Simulation summary

At the r2SCAN level, SrTiN$_{2}$ [P4/nmm] (P = 10 GPa) (remark: doubtful) shows an average electron effective mass of 0.26 m₀.
At the rev-vdW-DF2 level, ScGe2SbS5 [P3m1] (remark: doubtful) shows an average electron effective mass of 0.77 m₀.